Calculated properties

r2SCAN meta-GGA predicts that ZnAl2Se4 (I-42m) (+2% biaxial strain in the (110) plane, other dimensions held) has a wavenumber of the lowest-lying optical phonon at the Brillouin zone centre (negative if imaginary) of 92.00 cm-1.